Simulation summary

## FePd2Pt intermetallic in No. 69
PBEsol+SOC results
density of states N(E) averaged over approximately E_F ± 0.4 eV: 1.034 states/eV per atom
max. atomic spin moment m_s: 3.189 μB
maximum absolute local orbital moment: 0.084 μB

## HfAg5 intermetallic in No. 123
SCAN+rVV10 results
density of states N(E) averaged over approximately E_F ± 0.4 eV: 0.481 states/eV per atom